{"compound": "the transition state in the aqueous cleavage of the Ti-N bond of Ti(NH2)3-NHTi(NH2)3 (a cluster model of a nitrogen-rich nitride of Ti) by acid hydrolysis with H3O⁺", "system": "3 further explicit waters, etchant at 1 mol/L, hydrolysis; at this point: Ti-N breaks", "method": "B3LYP-D4/C-PCM", "Ti–N(leaving group) distance [angstrom]": 3.443, "magnitude of the imaginary vibrational frequency [cm^-1]": 55}
{"compound": "hydrogen-passivated silicon (110) surface outside the reaction site", "system": "reaction SnCl4(g) → SnCl3* + Cl* (dissociative adsorption) at two top atoms that surface each other across a trough (bare Si and bare Si), cell cross-section 1.25 nm² parallel to the surface", "method": "r2SCAN+rVV10", "remark": "this method missed its lab check on barriers; no saddle was found", "activation energy from the start of the reaction path [eV]": 0.00}
{"compound": "amorphous In-Ga-Zn-O (In:Ga:Zn = 2:1:2)", "system": "In atom (bonded to 5 O; to 6 O without the defect; 2.61 Å from the defect) at an O vacancy (charge +2; the missing O was bonded to 2 In, 1 Ga and 1 Zn; nearest metals Zn at 1.9 Å, Ga at 2.0 Å, In at 2.4 Å, In at 2.6 Å and Ga at 3.3 Å)", "method": "r²SCAN", "remark": "such values missed their lab check, which had only other elements; a learned potential made the glass", "indium-115 quadrupolar coupling C_Q [MHz]": -259, "EFG asymmetry parameter η": 0.65}
{"compound": "Cu2O(100) with 5.6 bridging OH per nm² (a model of copper's native oxide)", "system": "reaction Hf(NMe2)4 → Hf(NMe2)3* + NMe2* (Hf(NMe2)4 = tetrakis(dimethylamido)hafnium) at a full inhibitor layer of aniline (bound by aniline + OH* → C6H6N* + H2O; 4.2 per nm²), less one molecule per cell,, 1.43 nm² cell, gas at 10 Pa", "method": "transition-state theory on r2SCAN+rVV10", "remark": "not checked against measurements; a product has no bond to the surface, and might desorb; a surface atom is drawn up, over an unknown barrier; from a constrained structure, not a true saddle; the product can fall back, so it assumes a further step that takes 1 s; the top may be a constrained point on the way into the layer; with estimated vibrations", "common logarithm of the net per-site reaction rate in s⁻¹ at 150 °C, competition from other reactions ignored": -20.6, "common logarithm of the net per-site reaction rate in s⁻¹ at 250 °C, competition from other reactions ignored": -17.9, "common logarithm of the net per-site reaction rate in s⁻¹ at 350 °C, competition from other reactions ignored": -16.8}
{"compound": "unsupported 8-cation-layer (101) slab cleaved from ferroelectric o-Hf0.5Zr0.5O2 (Pca21)", "system": "polarization along c, alternating Hf and Zr planes, 3 O per 37 Å² cell on each surface replaced by 2 F each", "method": "LDA on r2SCAN+rVV10 geometries", "remark": "not checked against measurements", "polymorph energy of the bulk from which the slab was cut, measured from the monoclinic (P21/c) bulk [meV per cation]": 43.3, "vacuum level step across the film (positive-polarization side minus negative-polarization side) [eV]": -0.88}
{"compound": "amorphous gallium-zinc oxide (1:2 Ga:Zn)", "system": "O atom (bonded to 1 Ga and 2 Zn at 1.80 to 1.93 Å), non-defective cell, melt-quench realization 2", "method": "r²SCAN", "remark": "such values missed their lab check; a learned potential made the glass", "C_Q (e²qQ/h) of ¹⁷O [MHz]": 4.10, "EFG asymmetry parameter η": 0.56}
{"compound": "gas-phase dissociative electron attachment e⁻ + SiMe3I → SiMe2I + CH3⁻", "method": "r2SCAN-D4//ωB97X-D3(BJ)", "remark": "not checked against measurements", "thermochemical onset at 0 K [eV]": 3.68}
{"compound": "gas-phase reaction BeEt2 → BeHEt + C2H4", "method": "PBE0-D3(BJ)", "remark": "not checked against measurements; the saddle lies below the separated products", "ΔH^‡(298 K), single step [kJ/mol]": 123.9, "entropy of activation at 298 K and 1 bar (one step) [J/(mol K)]": -18}
{"compound": "OH-terminated amorphous SiO2 (4.1 OH nm⁻²)", "system": "reaction O-H* + Ru(tmm)(CO)3 → O-Ru(CO)3(tmm·H)* (Ru(tmm)(CO)3 = tricarbonyl(trimethylenemethane)ruthenium) at a full inhibitor layer of acetic acid (bound by AcOH + OH* → C2H3O2* + H2O; 3.4 per nm²), cell footprint 1.45 nm²", "method": "rev-vdW-DF2//r2SCAN+rVV10", "remark": "not checked against measurements; an unconfirmed saddle; one patch of a glass that a learned potential made; the slab has a lower form", "apparent activation energy relative to the separated reactants [eV]": 1.25, "activation barrier relative to the adsorbed state [eV]": 1.79, "ΔETS = ETS(with inhibitor) − ETS(without inhibitor), best site on each surface [eV]": 1.01}
{"compound": "theta-aluminium oxide", "system": "interstitial H atom, charge 0, spin 1/2, about Cs symmetry, nucleus: Al with 6 O at 1.83 to 2.01 Å, 4.29 Å from the atom with the most spin", "method": "HSE", "remark": "this charge is never the stable one; the isotropic part lacks core polarization", "²⁷Al isotropic hyperfine coupling constant [MHz]": 18.4, "²⁷Al dipolar hyperfine coupling b (A∥ = a_iso + 2b) [MHz]": 1.43}
{"compound": "amorphous InGaZnO4 of low density (4.75 g/cm³)", "system": "In atom (bonded to 5 O; 2.74 Å from the defect) at interstitial H (charge -1; as a hydroxyl; nearest metals Ga at 2.4 Å, Zn at 2.7 Å, In at 2.7 Å, In at 2.9 Å and Ga at 2.9 Å)", "method": "r²SCAN", "remark": "not checked against measurements; a learned potential made the glass; it may ionize in a larger cell; metals trap two of the electrons, and in HSE06 such forms are almost never as stable as charge +1; without the cell's charged background, about 0.2 eV higher per unit of positive charge; with the core hole its sign may differ", "initial-state contribution to the In 1s binding energy shift from the average over In atoms in the defect-free film [eV]": -0.26, "initial-state In 1s core-level binding energy shift relative to the same atom in the defect-free structure [eV]": 0.07}
{"compound": "amorphous HfO2 with a surface OH density of 6.7 nm⁻²", "system": "surface O atom (bonded to 3 Hf, and to Cl of the adsorbate; 2.5 Å below the adsorbate-free surface's top heavy atom) beside intact adsorbed ClF3, θ = 0.84 nm⁻²", "method": "r2SCAN+rVV10", "remark": "one small patch, and a learned potential made the glass; at best metastable, as a reacted form is lower", "min. O-Hf bond distance [angstrom]": 2.23, "length of the longest oxygen–hafnium bond [angstrom]": 2.37, "bond length between surface O and adsorbate Cl [angstrom]": 1.95}
{"compound": "perovskite BaTiO3:Ga,Nb (1 Ga_Ti + 1 Nb_Ti per 8 f.u.)", "system": "lowest-energy config. found, stress = 0, SG Cm, pseudocubic a ≤ b ≤ c", "method": "LDA", "remark": "not checked against measurements", "unit-cell dimension a [angstrom]": 3.954, "length of lattice vector b [angstrom]": 3.954, "length of lattice vector c [angstrom]": 3.963, "volume per f.u. [Å³]": 61.97, "mean interoctahedral B–X–B bond angle [degrees]": 176.0}
{"compound": "the gas-phase ion-pair formation e⁻ + BCl2(OPh) → BCl(OPh)⁺ + Cl⁻ + e⁻", "method": "r2SCAN-D4//ωB97X-D3(BJ)", "remark": "not checked against measurements", "thermochemical onset at 0 K [eV]": 8.10}
{"compound": "otherwise hydrogen-covered germanium (001)-(2×1) surface", "system": "reaction SiH2I2(g) → SiH2I* + I* (dissociative adsorption) at the two atoms of one dimer (bare Ge and bare Ge), cell cross-section 2.56 nm² parallel to the surface", "method": "transition-state theory on rev-vdW-DF2//r2SCAN+rVV10", "remark": "r2SCAN+rVV10 missed its lab check on barriers", "common logarithm of the barrier-crossing frequency per free site, in s⁻¹, from the gas at 1 Torr and 300 °C": 2.8, "common logarithm of the barrier-crossing frequency per free site, in s⁻¹, from the gas at 1 Torr and 400 °C": 2.4, "common logarithm of the barrier-crossing frequency per free site, in s⁻¹, from the gas at 1 Torr and 500 °C": 2.2, "log10 k (s⁻¹) for barrier crossing from the adsorbed state, 300 °C": 10.3, "log10 k (s⁻¹) for barrier crossing from the adsorbed state, 400 °C": 10.5, "log10 k (s⁻¹) for barrier crossing from the adsorbed state, 500 °C": 10.7}
{"compound": "an isolated pair of neutral Br and La atoms", "system": "lowest electronic state found, relative to the separate atoms", "method": "scalar-relativistic r2SCAN", "remark": "not checked against measurements", "two-body interaction energy at 0.7 Å separation [eV]": 944.4, "two-body interaction energy at 0.8 Å separation [eV]": 568.9, "two-body interaction energy at 0.9 Å separation [eV]": 360.0, "two-body interaction energy at 1 Å separation [eV]": 238.6}
{"compound": "SnCl4 adsorbed on bare RuAl(110)", "system": "coverage 1.00 per nm², intact", "method": "r2SCAN+rVV10", "remark": "partly dissociated, with a bond stretched by over 18%; at best metastable, as a reacted form is lower in r2SCAN+rVV10", "q_ads (Bader, net) [e]": -0.95, "work function change upon adsorption [eV]": 0.94}
{"compound": "amorphous In2O3", "system": "In atom (with a share of the trapped electrons; neighbours O at 2.24, 2.24, 2.26, 2.32 and 2.41 Å; nearest metal In at 3.04 Å; 1.75 Å from the defect) at an O vacancy (charge 0; the missing O was bonded to 3 In; nearest metals In at 1.5 Å, In at 1.8 Å, In at 3.0 Å, In at 3.6 Å and In at 3.7 Å)", "method": "HSE06 ΔSCF on r2SCAN geometries", "remark": "not checked against measurements; a learned potential made the glass", "In 3d XPS binding energy shift vs. the mean over In atoms in the defect-free film [eV]": -0.14}
{"compound": "reaction Ni(CH2CHCH2)(Cp)* → Ni(cyclo[CCHCHCHCH])(CH2CHCH2)* + H* on Al/Ni-terminated NiAl(110) precovered with 3.2 I per nm²", "system": "0.94 nm² of surface per periodic cell", "method": "harmonic transition-state theory on optB88-vdW//rev-vdW-DF2", "remark": "the same calculation in rev-vdW-DF2 missed its lab check on clean surfaces' barriers; the layer rearranges into a higher form than its reference, and a lower one may exist", "log10 of the backward rate constant in site⁻¹ s⁻¹ at 300 °C and unit coverages": 2.4}
{"compound": "an O vacancy holding one H in amorphous In-Ga oxide (In:Ga = 1:5)", "system": "charge -1, with H bonded to Ga at 1.71 Å, Ga at 1.74 Å, and 2.27 Å from the nearest O", "method": "r²SCAN", "remark": "a learned potential made the glass; this method's wavenumbers just missed their lab check", "highest harmonic wavenumber of H [cm^-1]": 1501, "Bader charge of H [e]": -0.49}
{"compound": "HF(a) → F(a) + H(a) on the Ru(0001) surface predosed with oxygen to a coverage of 9.8 atoms/nm²", "system": "1.02 nm² of surface per periodic cell", "method": "r2SCAN+rVV10//rev-vdW-DF2", "remark": "not checked against measurements", "energy of reaction with all species adsorbed separately [eV]": 0.21}
{"compound": "amorphous SiO2 on amorphous InGaZnO4", "system": "Zn atom (bonded to 1 H at 1.90 Å and 3 O at 1.91 to 1.99 Å; bonded to the added H; 1.1 Å into the amorphous InGaZnO4 from the interface) at an O vacancy with added H (charge +1; 0.4 Å into the amorphous SiO2 from the interface) in a stack", "method": "r2SCAN ΔSCF on HSE06 geometries", "remark": "atoms' shifts narrowly missed their lab check; one small model of the interface", "Zn 2p BE shift (reference: mean peak position inside the amorphous InGaZnO4, defect absent) [eV]": 0.66}
{"compound": "diffusion of the Si self-interstitial along the coincidence interface of B20 CoSi(001) with Ti-terminated TiN(111)", "system": "6:15 supercell match, relative rotation 0°, with the strain (1.5% and -2.4%) applied to TiN", "method": "GGA-PBEsol", "remark": "the same calculation in r2SCAN missed its lab check; an idealized interface; not relaxed in its magnetic state; the interface was relaxed in a higher electronic state", "Em along [100] [eV]": 1.74, "Em along [010] [eV]": 1.74}
{"compound": "beta-gallia", "system": "N on the O site next to a Ga vacancy, charge +3, at a 4-fold site of Ga and a 3-fold site of O, C1 but nearly Cs symmetry, local vibrational mode: the 3rd highest of 3, mostly of atoms other than the defect's N", "method": "RPBE at r2SCAN's lattice", "remark": "its lab check passed, but had no case like this; the defect's name may not fit its relaxed structure", "harmonic wavenumber [cm^-1]": 885}